| crystal | space group | functional | remark | excess enthalpy over a mechanical mixture of F4̄3m HgS and F4̄3m BeS [meV atom⁻¹] |
|---|---|---|---|---|
| HgBe₃S₄ | P4̄3m | PBE | doubtful: it includes the strain energy of another functional's geometry | 90.2 |